BEEF-vdW run on MgO₆Si₂V (space group No. 15) finished: magnetization M = 0.00 Bohr magnetons per atom
r²SCAN+rVV10 run on GaNaTe₂ (space group No. 140) finished: magnetization M = 0.00 Bohr magnetons per atom
HSE06+D3 run on S₅Sn₄ (space group No. 87) finished: magnetization M = 0.00 Bohr magnetons per atom
DFT (r2SCAN) run on LiMn₂N₃ (space group No. 36) finished: magnetization M = 0.00 Bohr magnetons per atom
DFT (r2SCAN) run on Mg32Nb15AsO72 (space group P3) finished: magnetization M = 0.00 Bohr magnetons per atom
r²SCAN+rVV10 run on AgCuGeHgS₄ (space group No. 82) finished: magnetization M = 0.00 Bohr magnetons per atom
HSEsol run on AgMg15Si16O48 (space group Cmm2) (remark: the magnetic order is undecided) finished: magnetization M = 0.01 Bohr magnetons per atom
DFT (r2SCAN) run on STi (space group No. 194) finished: magnetization M = 0.00 Bohr magnetons per atom
DFT (r2SCAN) run on antiperovskite InNPr₃ (remark: 4f moments left out) finished: magnetization M = 0.00 Bohr magnetons per atom
DFT (r2SCAN) run on Ca₃OZn (space group No. 221) finished: magnetization M = 0.00 Bohr magnetons per atom
DFT (r2SCAN) run on O₁₆OsSi₇ (space group No. 5) finished: magnetization M = 0.08 Bohr magnetons per atom
DFT (r2SCAN) run on C40 Si₂Ta finished: magnetization M = 0.00 Bohr magnetons per atom